| crystal | theory | length of the reacting H–S bond in the second reactant [Å] | MBO(H–S) for the reacting bond in the second reactant |
|---|---|---|---|
| the gas-phase protolysis RhCl3 + CH3SH → Rh(CH3S)Cl2 + HCl | ωB97X-D3(BJ) | 1.34 | 0.98 |